With DFT-HSE06, we obtain for a carbon substitutional on phosphorus (C_{P}) in chalcopyrite SnBeP2 a (0/−) acceptor level above the valence band of 0.04 eV and a (0/−) acceptor level below the conduction band of 1.60 eV.

Calculations on a fluorine substitutional on oxygen (F_{O}) in Rh2O3 (No. 60) (4c site (0, 0.55, 0.25)) with DD-RSH-CAM yield a (+/0) donor level above the valence band of 1.98 eV and a (+/0) donor level below the conduction band of 0.57 eV.

Calculations on the zinc-carbon pair (Zn_{In}–C_{O}) in cubic In2O3 with DFT-r2SCAN (remark: C_O–Zn_In(+5) may not be converged) yield a (5+/3+) transition level above the valence band of 1.02 eV.

With r²SCAN with HSE06 band edges, we obtain for a selenium substitutional on arsenic (Se_{As}) in Ga2CaAs2 (No. 166) a (+/0) donor level above the valence band of 0.39 eV and a (+/0) donor level below the conduction band of 0.01 eV.